Calculated properties

According to PBEsol on HSE06 geometries, Mg on B's site next to a vacancy of N in BN (F-43m) (charge +1, spin 1/2, about C3v symmetry, nucleus: B with 4 N at 1.55 to 1.57 Å, 2.58 Å from the atom with the most spin, mean of 3 alike) has an isotropic ¹¹B hyperfine coupling constant of 3.19 MHz, a dipolar hyperfine coupling T of ¹¹B (A∥ = a_iso + 2T) of 0.66 MHz and an integrated spin magnetization in the atom's Voronoi volume of 0.004 electrons.